compound	symmetry	system	theory	remark	E_surf [J m⁻²]	experiment
Ni	Fm-3m	(111) surface, 18.0 Å film	r²SCAN	doubtful: it includes the strain energy of another functional's geometry	2.1	Ni (Fm-3m): mean surface energy = 1.73 J/m²